{"compound": "ZrSiO4", "space_group": "I4_1/amd, #141", "system": "Al_Si-H_i, charge -1, spin 1/2, about C1 symmetry, nucleus: O with 1 Si at 1.61 Å and 2 Zr at 2.17 to 2.19 Å, 2.17 Å from the atom with the most spin", "method": "DD-PBE0 on HSE06 geometries", "remark": "this charge is never the stable one; the sign means little, as η is near 1", "quadrupolar coupling constant χ of oxygen-17 [MHz]": -2.79}